{"compound": "bare cubic TaN(100), distorted", "system": "reaction pyridine → C5H4N* + H* (by C-H scission, with the H going to the surface's N), 1.54 nm² cell, gas at 10 Pa", "method": "transition-state theory on optB88-vdW//r2SCAN+rVV10", "remark": "r2SCAN+rVV10 missed its lab check on sticking probabilities; a structure isn't fully relaxed; its electronic state is in doubt; the ideal slab's distortion is peculiar to this cell; the product can fall back, so it assumes a further step that takes 1 s; with estimated vibrations", "log10 of the site-normalised net rate (s⁻¹) at 150 °C, parallel reactions not considered": -10.3, "log10 of the site-normalised net rate (s⁻¹) at 250 °C, parallel reactions not considered": -8.2, "log10 of the site-normalised net rate (s⁻¹) at 350 °C, parallel reactions not considered": -6.7, "log10 of the site-normalised net rate (s⁻¹) at 450 °C, parallel reactions not considered": -5.7}
{"compound": "bare Ru(10-10)", "system": "MoCl5 adsorbed on a full inhibitor layer of (dimethylamino)trimethylsilane (bound by SiMe3(NMe2) → SiC5H14N* + ½ H2; 2.2 per nm²), 0.92 nm² cell", "method": "transition-state theory on r2SCAN+rVV10", "remark": "not checked against measurements; r2SCAN+rVV10's magnetism here may be an artefact; with estimated vibrations", "Arrhenius E_a for molecular desorption at 400 °C [eV]": 5.46, "log10 of the frequency factor for molecular desorption in s⁻¹ at 400 °C": 19.1, "log10(k_des/s⁻¹) for molecular desorption at 250 °C": -33.5, "log10(k_des/s⁻¹) for molecular desorption at 400 °C": -21.8, "log10(k_des/s⁻¹) for molecular desorption at 550 °C": -14.3}